Ga2Eu3P4 (space group C2/c, monoclinic) by PBE+U => net magnetic moment 2.33 μB per atom
BiMnSbS4, free-standing 2D crystal by LAK => net magnetic moment 0.71 μB per atom